a-C:H network whose H atomic fraction is 36% (represented by C96H54), reaction C=C + HF → C(F)-CH of one molecule with one C=C bond, at one 1.32 Å bond picked as typical, with the attacked C bonded to 3 C, and the double bond's other C to 3 C at angles of 116° and 126° to the bond by PBE0-D3(BJ) on r²SCAN+rVV10 geometries (remark: the same calculation in r2SCAN+rVV10 missed its lab check on reaction energies; the glass is a bond-switching model) => ΔE_rxn (vs. free molecule + empty glass, negative = favourable) 0.55 eV
Mo–N bond cleavage in adsorbed MoN on Mo(110), leaving Mo* and N* by rev-vdW-DF2 (remark: this method puts whole depositions too far uphill) => reaction energy for separately adsorbed reactants and products 0.04 eV
reaction of adsorbed CH with adsorbed O to form adsorbed OH and adsorbed C on Ru(0001) by rev-vdW-DF2 (remark: not checked against measurements) => reaction energy for separately adsorbed reactants and products 0.78 eV
Ge-terminated Si(001)-(2×1), clean apart from the reaction site, with Ge as the top atomic layer, reaction H* + H* → H2(g) (recombinative desorption) at neighbouring atoms of two dimers in one row (Ge-H and Ge-H), 2.36 nm² cell by HSE06-D3(BJ)//r²SCAN+rVV10 (remark: not checked against measurements; a state with two lone dangling bonds may have a lower, spin-polarized form) => reaction energy including product desorption 0.91 eV, ΔE_rxn (adsorbed products, before desorption) 0.80 eV, energy needed to release the adsorbed product into the gas phase 0.11 eV
cyclo[CCCHCHCHCH]* ⟶ cyclo[CCCCHCHCH]* + H* on Al3Ti(110) with Al termination by RPBE//rev-vdW-DF2 (remark: not checked against measurements) => reaction energy for separately adsorbed reactants and products 0.68 eV
detachment of acac from BH2 in BH2OC(CH3)(CHC(CH3)(O))* on Rh(211), with both fragments remaining adsorbed, acac: acetylacetonate by RPBE//rev-vdW-DF2 (remark: not checked against measurements) => reaction energy for separately adsorbed reactants and products -0.41 eV
NH2/NH-terminated amorphous Si3N4 (4.3 NH2/nm², 4.3 NH/nm²), reaction [C3H6Cl2Si]H* + RuO4 → [C3H6Cl2Si]ORuO2(OH)* at a full inhibitor layer of trichloro(propyl)silane (bound by Si(nPr)Cl3 + H* → SiC3H7Cl2* + HCl; 2.6 per nm²), less one molecule per cell,, 1.16 nm² cell by optB88-vdW//r²SCAN+rVV10 (remark: not checked against measurements; its edge-sharing tetrahedra may be unusually reactive; one patch of a glass that a learned potential made; the slab has a lower form) => ΔE_r for forming the adsorbed products from the non-interacting reactants -0.90 eV
methylated a-SiO2 (SiOCH model) with 2.8 Si-CH3 and 1.4 OH per nm², reaction O-H* + AlHMe2 → O-AlHMe* + CH4 (AlHMe2 = hydridodimethylaluminium), 1.45 nm² cell by r²SCAN+rVV10 (remark: not checked against measurements; one patch of a glass that a learned potential made; the slab may have a lower form) => ΔE_r for forming the adsorbed products from the non-interacting reactants -2.29 eV, reaction energy to the fully separated products, referenced to the separated reactants -2.08 eV, energy cost of desorbing the volatile by-product 0.21 eV
F loss from Ta(NH3)F3* to give Ta(NH3)F2* and F* on the N-terminated (10-11) facet of epsilon-TaN by rev-vdW-DF2 (remark: this method puts whole depositions too far uphill) => reaction energy for separately adsorbed reactants and products -0.69 eV
amorphous phase of SrTiO3, reaction Sr-O + H2O → Sr-OH + H-O of one molecule with one Sr-O bond, at one 2.65 Å bond picked as typical, with the attacked Sr bonded to 7 O, and the leaving O to 1 Ti and 3 Sr at angles of 101°, 116° and 125° to the bond by r²SCAN on r²SCAN+rVV10 geometries (remark: the same calculation in r2SCAN+rVV10 missed its lab check on reaction energies; a learned potential made the glass; other bonds change too; the search is unsure in glasses with a metal) => ΔE_rxn (vs. free molecule + empty glass, negative = favourable) -0.30 eV
H-covered Al0.25Ga0.75N(0001)-2×2 with N adatoms, reaction Mg(C5H5)2(g) + H* → MgC5H5* + C5H6(g) (exchange with a surface group; the molecule's C atom bonds to the surface group's H atom, and the rest of the molecule stays on the surface) at a surface N adatom, 1.04 nm² cell by rev-vdW-DF2//r²SCAN+rVV10 (remark: not checked against measurements; one random arrangement of the alloy) => reaction energy with both reactants and products at infinite separation 0.55 eV, energy of reaction from isolated reactants to adsorbed products, before any product desorbs 0.01 eV, energy needed to release the adsorbed product into the gas phase 0.54 eV
dissociation of adsorbed AlH3I into adsorbed AlH3 and an adsorbed I atom on Al-terminated γ-TiAl(110) by r²SCAN+rVV10//rev-vdW-DF2 (remark: this method puts whole depositions too far uphill; a bond is so stretched that an adsorbate may be little more than its pieces; the slab's lower magnetic state isn't used) => reaction energy for separately adsorbed reactants and products 0.56 eV